Calculated properties

## IrCu$_{4}$Al$_{5}$ (P4/m)
vdW-DF-cx results
mean density of states in a window of roughly ±0.4 eV centred on E$_{F}$: 0.234 states/eV per atom

## Fe$_{4}$Co$_{3}$Pd (Im$\bar{3}$m), neutral missing Co atom (V$_{Co}$), calculated in a cell of 32 atoms
r2SCAN meta-GGA results
mean density of states in a window of roughly ±0.4 eV centred on E$_{F}$: 0.619 states/eV per atom
electron spin polarization in an energy window around E$_{F}$: -55.51 %
maximum site-projected spin moment: 3.152 μB

## InLiO (P4/mmm), Mg substituting for Li (Mg$_{Li}$), 25% Mg-doped, at a (001) biaxial strain of -1.5% (ordered structure's axes)
DFT-LDA results
mean density of states in a window of roughly ±0.4 eV centred on E$_{F}$: 0.146 states/eV per atom

## Ru7Au (Pmm2), far pair
TPSS results
mean density of states in a window of roughly ±0.4 eV centred on E$_{F}$: 1.029 states/eV per atom

## sudburyite (PdSb) (P6$_{3}$/mmc), Pt substituting for Pd (Pt$_{Pd}$), site fraction 1/16
r2SCAN meta-GGA results
mean density of states in a window of roughly ±0.4 eV centred on E$_{F}$: 0.431 states/eV per atom

## CsTiF$_{3}$ (Pm$\bar{3}$m), neutral missing Cs atom (V$_{Cs}$), calculated in a cell of 40 atoms
GGA-PBEsol results
remark: doubtful
mean density of states in a window of roughly ±0.4 eV centred on E$_{F}$: 0.583 states/eV per atom
electron spin polarization in an energy window around E$_{F}$: 99.97 %

## NiFe7N2 (P4/mmm)
r2SCAN meta-GGA results
mean density of states in a window of roughly ±0.4 eV centred on E$_{F}$: 0.670 states/eV per atom
electron spin polarization in an energy window around E$_{F}$: -73.65 %
maximum site-projected spin moment: 3.079 μB

## 1T-NiTe$_{2}$ (P$\bar{3}$m1), Pt substituting for Ni (Pt$_{Ni}$), site fraction 1/9
GGA-PBE results
mean density of states in a window of roughly ±0.4 eV centred on E$_{F}$: 0.509 states/eV per atom

## AgCuIn$_{4}$ (I422)
GGA-PBEsol results
mean density of states in a window of roughly ±0.4 eV centred on E$_{F}$: 0.345 states/eV per atom

## NiAl$_{2}$ (P$\bar{3}$m1)
rSCAN results
mean density of states in a window of roughly ±0.4 eV centred on E$_{F}$: 0.398 states/eV per atom

## TaNb2N3 (P-6m2), neutral N vacancy (next to 6 Nb), 24-atom cell
GGA-PBEsol results
mean density of states in a window of roughly ±0.4 eV centred on E$_{F}$: 0.299 states/eV per atom

## Hf$_{2}$ZrCN$_{2}$ (Imm2), neutral missing Hf atom (V$_{Hf}$) (site 1 of 2), calculated in a cell of 30 atoms
r2SCAN meta-GGA results
mean density of states in a window of roughly ±0.4 eV centred on E$_{F}$: 0.203 states/eV per atom

## CoAu3 (Pm-3m)
GGA-PBE results
remark: not the ground state
mean density of states in a window of roughly ±0.4 eV centred on E$_{F}$: 0.881 states/eV per atom
electron spin polarization in an energy window around E$_{F}$: -64.64 %
maximum site-projected spin moment: 1.919 μB
Drude plasma energy ħω_p averaged over directions: 6.203 eV
orientation-averaged ρλ product: 9.368 10⁻¹⁶ Ω m²
ΔE$_{mix}$ vs. Fm$\bar{3}$m Au and Fm$\bar{3}$m Co: 217.1 meV/atom

## Sn$_{2}$Si$_{3}$C$_{4}$Ge (Cm), neutral Ge on the C site (Ge$_{C}$) (site 3 of 4), calculated in a cell of 30 atoms
GGA-PBEsol results
mean density of states in a window of roughly ±0.4 eV centred on E$_{F}$: 0.108 states/eV per atom

## Si$_{3}$C$_{2}$Sn (Cm)
RPBE results
remark: doubtful
mean density of states in a window of roughly ±0.4 eV centred on E$_{F}$: 0.110 states/eV per atom

## Si$_{2}$CGe (P3m1), neutral missing Ge atom (V$_{Ge}$), calculated in a cell of 36 atoms
r²SCAN+D3(BJ) results
mean density of states in a window of roughly ±0.4 eV centred on E$_{F}$: 0.129 states/eV per atom

## Mn$_{3}$Cu$_{2}$AuSn$_{2}$ (Pm)
AM05 results
mean density of states in a window of roughly ±0.4 eV centred on E$_{F}$: 0.748 states/eV per atom
electron spin polarization in an energy window around E$_{F}$: -27.91 %
maximum site-projected spin moment: 3.132 μB

## BaSrNb2O6 (Fm-3m), neutral O interstitial, 30-atom cell
GGA-PBEsol results
mean density of states in a window of roughly ±0.4 eV centred on E$_{F}$: 0.221 states/eV per atom

## WGeSi (Amm2)
GGA-PBE results
mean density of states in a window of roughly ±0.4 eV centred on E$_{F}$: 0.196 states/eV per atom

## Ti$_{2}$TaVSi$_{4}$ (Pmmm)
AM05 results
mean density of states in a window of roughly ±0.4 eV centred on E$_{F}$: 0.595 states/eV per atom

## MoTaSe$_{2}$S$_{2}$ (P$\bar{6}$m2)
PBE+D3(BJ) results
remark: doubtful: the average over energy may be far from the value at the Fermi level itself, and can even change the other way
mean density of states in a window of roughly ±0.4 eV centred on E$_{F}$: 0.359 states/eV per atom

## Pd$_{4}$GeSi (P$\bar{6}$)
r²SCAN+rVV10 results
mean density of states in a window of roughly ±0.4 eV centred on E$_{F}$: 0.208 states/eV per atom

## RhAl$_{2}$ (P4/mmm)
r²SCAN+rVV10 results
mean density of states in a window of roughly ±0.4 eV centred on E$_{F}$: 0.346 states/eV per atom

## β-Ag$_{2}$Te (P2$_{1}$/c), neutral interstitial Cu (Cu$_{i}$), calculated in a cell of 24 atoms
GGA-PBEsol results
mean density of states in a window of roughly ±0.4 eV centred on E$_{F}$: 0.138 states/eV per atom

## Heusler VFe$_{2}$Al, Mn substituting for Fe (Mn$_{Fe}$), site fraction 1/16
GGA-PBEsol results
mean density of states in a window of roughly ±0.4 eV centred on E$_{F}$: 0.364 states/eV per atom

## WMo$_{2}$C$_{3}$ (P$\bar{6}$m2), Hf substituting for W (Hf$_{W}$), site fraction 1/4
GGA-PBEsol results
mean density of states in a window of roughly ±0.4 eV centred on E$_{F}$: 0.285 states/eV per atom

## ZnInAl3 (P-1)
GGA-PBE results
mean density of states in a window of roughly ±0.4 eV centred on E$_{F}$: 0.394 states/eV per atom

## Fe$_{2}$Co$_{2}$PtNi (P4mm), neutral missing Co atom (V$_{Co}$) (13-fold site), calculated in a cell of 24 atoms
GGA-PBE results
mean density of states in a window of roughly ±0.4 eV centred on E$_{F}$: 0.877 states/eV per atom
electron spin polarization in an energy window around E$_{F}$: -52.41 %
net magnetic moment of the simulation cell (spin only): 38.48 μB
maximum site-projected spin moment: 2.837 μB

## WNb3 (Pmmm), under -0.8% of biaxial strain in the (100) plane ({110} on the underlying cubic axes)
GGA-PBE results
mean density of states in a window of roughly ±0.4 eV centred on E$_{F}$: 1.021 states/eV per atom

## AlB2-type YB$_{2}$ (P6/mmm), N substituting for B (N$_{B}$), -1% biaxial strain in the (0001) plane, 1/16 doping
DFT-LDA results
mean density of states in a window of roughly ±0.4 eV centred on E$_{F}$: 0.308 states/eV per atom

## Ti$_{6}$AlInN$_{2}$ (P4/mmm)
GGA-PBE results
mean density of states in a window of roughly ±0.4 eV centred on E$_{F}$: 0.981 states/eV per atom
mixing energy relative to Ti$_{3}$AlN and Ti$_{3}$InN in the Pm$\bar{3}$m structure: 0.085 meV/atom

## CuAl$_{7}$ (P2/m), Sn substituting for Al (Sn$_{Al}$) (site 2 of 5), site fraction 1/28
r²SCAN+rVV10 results
mean density of states in a window of roughly ±0.4 eV centred on E$_{F}$: 0.368 states/eV per atom